Within r²SCAN, HfIn8Ta3 (I4/mmm) is found to have an E_form of -0.03 eV/atom.
Cu5InSb (P4/mmm) was studied in PET-OMat-S (machine-learned potential), where its E_form equals 0.10 eV/atom.
Within r2SCAN+D3(BJ), Cl4Cs2KRb (P2/m) is found to have an E_form of -2.29 eV/atom.
TiSnPtS6 (P3m1) was studied in optB88-vdW, where its E_form equals -0.83 eV/atom.
Within PET-OMat-S (machine-learned potential), AgCr4NiTe8 (F-43m) is found to have an E_form of -0.19 eV/atom.
lithium aluminum disulfide (R-3m) was studied in r²SCAN, where its E_form equals -1.23 eV/atom.
Al3InN6Sc2 (P3m1) was studied in DFT-LDA (remark: doubtful: it includes the strain energy of another functional's geometry), where its E_form equals -1.52 eV/atom.
Within r²SCAN, Bi2In3 (P-3m1) is found to have an E_form of 0.01 eV/atom.
ordered Mo0.5W1.5Ta (Cmm2) was studied in optB88-vdW, where its E_form equals -0.05 eV/atom.
Within HSE, Pb5S5SnTe (P3m1) is found to have an E_form of -0.45 eV/atom.
Within SCAN+rVV10, Al3AuHf3Si2 (P-62m) is found to have an E_form of -0.63 eV/atom.
Within r2SCAN+SOC, MoTe8TiW2 (P-6m2) (remark: doubtful: it includes the strain energy of another functional's geometry) is found to have an E_form of -0.26 eV/atom.
GaInLuN5Sc2 (Imm2) was studied in DFT-LDA (remark: doubtful: it includes the strain energy of another functional's geometry), where its E_form equals -1.37 eV/atom.
Within vdW-DF3-opt1, MoS4Sn (R3m) is found to have an E_form of -0.55 eV/atom.
MnRuAl (P4/nmm) was studied in GGA-PBEsol, where its E_form equals -0.29 eV/atom.
Within RPA@r2SCAN, manganese monophosphide (Cmcm) is found to have an E_form of -0.17 eV/atom. As measured, MnP (CoP type) has a formation enthalpy of -23 kcal/mol (298 K).
Within optB88-vdW, AgGa3As2Te2 (P-4m2) is found to have an E_form of -0.26 eV/atom.
Au2GeTe4Zn (I-42m) was studied in GGA-PBEsol, where its E_form equals -0.07 eV/atom.
IrSi2Ti (Pmc2_1) was studied in HSE, where its E_form equals -0.61 eV/atom.
Within r²SCAN, LaN4Sc3 (P-43m) is found to have an E_form of -1.70 eV/atom.
MgSSeTe2Zn3 (Pmm2) was studied in r²SCAN, where its E_form equals -0.82 eV/atom.
Within MACE-MPA-0 (machine-learned potential), Ti2AuNi3Al2 (P-4m2) is found to have an E_form of -0.55 eV/atom.
CdIn4O8Zn (F-43m) was studied in r²SCAN, where its E_form equals -1.71 eV/atom.
Cd5ZnSe4Te2 (Cm) was studied in MS1 (remark: doubtful: it includes the strain energy of another functional's geometry), where its E_form equals -0.55 eV/atom.